Simulation summary

crystal, symmetry, functional, result
CuCrO(AsO₄), C2/c, r²SCAN, magnetic moment 0.25 μB per atom
TlInSiF₆, Cmme, HSE, "calculated smallest direct band-gap energy E_g,dir 3.30 eV"
MgAl2Se4, Pm, AFQMC on cohesion (against r2SCAN+rVV10), AFQMC correction to the cohesive energy -0.06 eV atom⁻¹
GaSnO₃(NO), Pc, r2SCAN+rVV10, "calculated smallest direct band-gap energy E_g,dir 0.87 eV"